Simulation summary

r2SCAN-D4//ωB97X-D3(BJ) predicts that gaseous Mo(allyl)(CO) (name: (allyl)(carbonyl)molybdenum) (remark: a ground state's spin is unsure) has an E_el(quartet) − E_el(doublet) of 0.04 eV and an electronic energy of the sextet relative to the doublet of 0.31 eV.

B2GP-PLYP-D3(BJ)//ωB97X-D3(BJ) gives gaseous Ti(OiPr)2⁻ (doublet, anion of: diisopropoxotitanium) (remark: spin-contaminated) an E_el(quartet) − E_el(doublet) of 0.64 eV.

r2SCAN-D4//ωB97X-D3(BJ) predicts that gaseous Os(OH)2⁺ (doublet, cation of: dihydroxoosmium) (remark: a ground state's spin is unsure) has an E_el(quartet) − E_el(doublet) of 0.05 eV.

B2GP-PLYP-D3(BJ)//ωB97X-D3(BJ) predicts that gaseous NH⁺ (doublet, cation of: imidogen) (remark: a ground state's spin is unsure) has an E_el(quartet) − E_el(doublet) of 0.02 eV.